Computed values

IrH(PF₃)₄ on NH-precovered Ir(111) (5.6 NH/nm²) (lateral cell area: 1.61 nm²) was studied in r²SCAN+rVV10//rev-vdW-DF2 (remark: the same calculation in rev-vdW-DF2 missed its lab check on clean surfaces; the layer has a lower arrangement that the search missed; the search may have missed a lower arrangement of the layer), where its ΔE_ads (negative for stable adsorption) equals -1.03 eV.
Within optB88-vdW//rev-vdW-DF2, RuCl₂(CO)₃/RuAl(110) with mixed Al/Ru termination (remark: the same calculation in rev-vdW-DF2 missed its lab check) is found to have a ΔE_ads (negative for stable adsorption) of -4.66 eV and a ΔE_form, energy zero set by solid Ru and CH₄, H₂O, HCl and H₂ gases of 0.95 eV.
Within rev-vdW-DF2, TaCl₅ on Si-terminated TaSi₂(101̄2) with a preadsorbed CH₃ density of 6.5 × 10¹⁴ cm⁻² (lateral cell area: 1.53 nm²) (remark: this method missed its lab check on clean surfaces; the surface itself rearranges) is found to have a ΔE_ads (negative for stable adsorption) of -0.61 eV.
atomic chlorine on the silicon-terminated (112) face of tetragonal WSi₂ precovered with oxygen at 14.5 atoms/nm² (lateral cell area: 1.24 nm²) was studied in RPBE//rev-vdW-DF2 (remark: the same calculation in rev-vdW-DF2 missed its lab check on clean surfaces; the surface itself rearranges; the layer rearranges into a higher form than its reference, and a lower one may exist; the layer has a lower arrangement that the search missed; may include a further rebuilding of the surface), where its ΔE_ads (negative for stable adsorption) equals -3.43 eV and its change in E_ads with respect to the pristine surface (positive = less strongly bound) equals 0.06 eV.
Within optB88-vdW//rev-vdW-DF2, adsorbed CH₃ on Al-terminated Al₃Ta(110) carrying 8.6 pre-adsorbed Cl per nm² (lateral cell area: 1.4 nm²) (remark: the same calculation in rev-vdW-DF2 missed its lab check on clean surfaces; the surface itself rearranges; the layer rearranges into a lower form than its reference; may include a further rebuilding of the surface) is found to have a ΔE_ads (negative for stable adsorption) of -1.20 eV and a change in E_ads with respect to the pristine surface (positive = less strongly bound) of 0.94 eV.
Within ωB97M-V//r²SCAN+rVV10, iPrOH adsorbed on bare In0.5Ga0.5As(110) (coverage 0.69 per nm², intact) (remark: the same calculation in r2SCAN+rVV10 missed its lab check; the alloy is an ordered stand-in) is found to have a binding energy to the surface (negative if bound) of -1.17 eV.
Within rev-vdW-DF2, Si2H6 adsorbed on Si-terminated PtSi(011) (axes b < a < c) precovered with 3.8 CH2CHCH2 per nm² (lateral cell area: 1.58 nm²) (remark: this method missed its lab check on clean surfaces) is found to have a ΔE_ads (negative for stable adsorption) of -0.38 eV and a change in E_ads with respect to the pristine surface (positive = less strongly bound) of -0.03 eV.
atomic I adsorbed on Ru(0001) precovered with 1.9 (Cp) per nm² (1.59 nm² cell) was studied in r²SCAN+rVV10//rev-vdW-DF2 (remark: the same calculation in rev-vdW-DF2 missed its lab check on clean surfaces), where its ΔE_ads (negative for stable adsorption) equals -3.74 eV.
Within RPBE//rev-vdW-DF2, Zn(C₂H₅)₂ on N(CH₃)₂-precovered Mo(110) (3.6 N(CH₃)₂/nm²) (lateral cell area: 1.12 nm²) (remark: the same calculation in rev-vdW-DF2 missed its lab check on clean surfaces; the layer rearranges into a higher form than its reference, and a lower one may exist; an adsorbed state may be short-lived) is found to have a ΔE_ads (negative for stable adsorption) of 1.60 eV.
HBr adsorbed on the clean anatase TiO₂(001) surface (adsorbed as the whole molecule, 0.78 per square nanometre) was studied in HSE06-D3//r²SCAN+rVV10 (remark: not checked against measurements; the real surface's reconstruction is left out; the surface is metastable, as it has a lower form; at best metastable, as a reacted form is lower in r2SCAN+rVV10; a bond of the surface opens), where its binding energy to the surface (negative if bound) equals -0.69 eV.
Within ωB97M-V//r²SCAN+rVV10, SiMe3(NMe2) adsorbed on bare GaP(110) (adsorbed as the whole molecule, 0.80 per square nanometre) (remark: the same calculation in r2SCAN+rVV10 missed its lab check) is found to have a binding energy to the surface (negative if bound) of -1.22 eV.
atomic N on fluorinated rutile-type GeO₂(110) bearing 5.6 atop and 5.6 bridge-bonded F per nm² (surface coverage 0.93 /nm²) was studied in r²SCAN+rVV10 (remark: not checked against measurements; depends on the slab's thickness; at best metastable, as a reacted form is lower in r2SCAN+rVV10), where its binding energy to the surface (negative if bound) equals -0.09 eV and its adsorption energy relative to ½ N₂ equals 4.71 eV.
MoO2Br2 adsorbed on Si-terminated tetragonal MoSi2(112) precovered with 19.4 Mo per nm² (1.24 nm² cell) was studied in r²SCAN+rVV10//rev-vdW-DF2 (remark: the same calculation in rev-vdW-DF2 missed its lab check on clean surfaces; the surface itself rearranges; an adsorbed state may be short-lived; it may split as it lands), where its ΔE_ads (negative for stable adsorption) equals -8.42 eV.
Within RPBE//rev-vdW-DF2, Si₃H₈ adsorbed on the Ni/Si-terminated (111) surface of NiSi at an acetylacetonate precoverage of 1.9 nm⁻² (1.54 nm² cell, acac: acetylacetonate) (remark: the same calculation in rev-vdW-DF2 missed its lab check on clean surfaces; an adsorbed state may be short-lived) is found to have a ΔE_ads (negative for stable adsorption) of 0.50 eV.
SiHMe3 adsorbed on Si0.5Ge0.5(100), with OH on each dimer's Si and H on its Ge, on alternate sides of the row (adsorbed as the whole molecule, 0.82 per square nanometre) was studied in HSE06-D3//r²SCAN+rVV10 (remark: not checked against measurements; one random arrangement of the alloy; at best metastable, as a reacted form is lower in r2SCAN+rVV10), where its binding energy to the surface (negative if bound) equals -0.46 eV.
Within r²SCAN+rVV10, GaMe3 adsorbed on hydroxylated tetragonal SrTiO3(001), SrO-ended, with 3.3 OH that bridge two Sr and 3.3 lattice OH per nm² (adsorbed as the whole molecule, 0.83 per square nanometre) (remark: not checked against measurements; the real surface's reconstruction is left out; the surface is metastable, as it has a lower form; a bond of the surface opens) is found to have a binding energy to the surface (negative if bound) of -1.88 eV.
Within RPBE-D3//r²SCAN+rVV10, dicobalt hexacarbonyl tert-butylacetylene adsorbed on bare Cu2O(111) (adsorbed as the whole molecule, 0.81 per square nanometre) (remark: not checked against measurements; partly dissociated, with a bond stretched by over 18%; the surface is metastable, as it has a lower form; a bond of the surface opens) is found to have a binding energy to the surface (negative if bound) of -1.27 eV.
the SiH₂Cl₂/CoSi(100) adsorption system (Co/Si-terminated, 4.3 PF₃/nm² preadsorbed) (lateral cell area: 1.17 nm²) was studied in RPBE//rev-vdW-DF2 (remark: the same calculation in rev-vdW-DF2 missed its lab check on clean surfaces), where its ΔE_ads (negative for stable adsorption) equals 0.59 eV.
Within r²SCAN+rVV10, atomic N adsorbed on 4H-SiC(000-1), with one H on each top C atom (coverage 1.02 per nm²) (remark: not checked against measurements; a bond of the surface opens) is found to have a binding energy to the surface (negative if bound) of -2.15 eV and an adsorption energy relative to ½ N₂ of 2.65 eV.
HNMe2 adsorbed on β-Si3N4(10-10) with 4.5 NH2 and 4.5 NH per nm² (coverage 0.76 per nm², intact) was studied in RPBE-D3//r²SCAN+rVV10 (remark: not checked against measurements), where its binding energy to the surface (negative if bound) equals -0.60 eV.
Si(OEt)4 adsorbed on bare Pd(111) (coverage 0.95 per nm², intact) was studied in rev-vdW-DF2 (remark: the same calculation in r2SCAN+rVV10 missed its lab check), where its binding energy to the surface (negative if bound) equals -1.30 eV.
AlCl adsorbed on Al-terminated Ni2Al3(10-11) was studied in RPBE//rev-vdW-DF2 (remark: the same calculation in rev-vdW-DF2 missed its lab check), where its ΔE_ads (negative for stable adsorption) equals -2.11 eV and its formation energy (reference species: Al(s), HCl(g), H₂(g)) equals -1.77 eV.
chd adsorbed on Pt(111) (chd: 1,3-cyclohexadiene) was studied in RPBE//rev-vdW-DF2 (remark: the same calculation in rev-vdW-DF2 missed its lab check), where its ΔE_ads (negative for stable adsorption) equals -0.74 eV and its formation energy ΔE_f with respect to gaseous CH₄ and H₂ equals 6.52 eV.
SiMe3Cl adsorbed on TiN(111), with a full layer of F in the places of the next N (adsorbed as the whole molecule, 1.08 per square nanometre) was studied in rev-vdW-DF2 (remark: not checked against measurements; an idealized termination; at best metastable, as a reacted form is lower in r2SCAN+rVV10), where its binding energy to the surface (negative if bound) equals -0.30 eV.
surface-bound SiF₄ on (210)-oriented HfSi (silicon termination, axial lengths b < c < a) was studied in r²SCAN+rVV10//rev-vdW-DF2 (remark: the same calculation in rev-vdW-DF2 missed its lab check), where its ΔE_ads (negative for stable adsorption) equals -0.50 eV and its formation energy referenced to gas-phase HF, SiH₄ and H₂ equals -6.03 eV.
Within HSE06-D3//r²SCAN+rVV10, SiH2(NEt2)2 adsorbed on bare hexagonal La2O3(0001) (adsorbed as the whole molecule, 0.62 per square nanometre) (remark: not checked against measurements) is found to have a binding energy to the surface (negative if bound) of -2.48 eV.
Within rev-vdW-DF2//r²SCAN+rVV10, BCl₃ on fluorinated wurtzite ZnO(0001) (5.6 bridging F/nm²) (adsorbed as the whole molecule, 0.92 per square nanometre) (remark: not checked against measurements; the slab has an unscreened polarization field; a bond of the surface opens) is found to have a binding energy to the surface (negative if bound) of -1.95 eV.
Within rev-vdW-DF2//r²SCAN+rVV10, CH₄ on chlorinated α-Al₂O₃(0001) (terminal Cl: 5.1 nm⁻², bridging OH: 5.1 nm⁻²) (adsorbed as the whole molecule, 0.73 per square nanometre) (remark: not checked against measurements) is found to have a binding energy to the surface (negative if bound) of -0.08 eV.
AlCl₃ on Al/Ir-terminated IrAl(110) with 7.8 preadsorbed Cl atoms/nm² (lateral cell area: 1.02 nm²) was studied in RPBE//rev-vdW-DF2 (remark: the same calculation in rev-vdW-DF2 missed its lab check on clean surfaces; an adsorbed state may be short-lived; it may split as it lands), where its ΔE_ads (negative for stable adsorption) equals 2.65 eV and its change in E_ads with respect to the pristine surface (positive = less strongly bound) equals 3.73 eV.
adsorbed H₂ on Al-terminated Al₃Ti(110) carrying 21.4 pre-adsorbed H per nm² (lateral cell area: 1.4 nm²) was studied in rev-vdW-DF2 (remark: this method missed its lab check on clean surfaces), where its ΔE_ads (negative for stable adsorption) equals -0.08 eV and its change in E_ads with respect to the pristine surface (positive = less strongly bound) equals -0.03 eV.
SiHMe3 adsorbed on fluorinated bixbyite Y2O3(111), with 3.1 bridging F per nm² (adsorbed as the whole molecule, 0.52 per square nanometre) was studied in rev-vdW-DF2//r²SCAN+rVV10 (remark: not checked against measurements), where its binding energy to the surface (negative if bound) equals -0.75 eV.
adsorbed MeCpPtMe3 on an adsorbate-free Ni(111) surface (adsorbed as the whole molecule, 1.20 per square nanometre) was studied in rev-vdW-DF2 (remark: the same calculation in r2SCAN+rVV10 missed its lab check; partly dissociated, with a bond stretched by over 18%), where its binding energy to the surface (negative if bound) equals -1.78 eV.